HfZrH4 (Fd-3m) was studied in DFT-PBEsol, where its formation energy equals -0.62 eV per atom.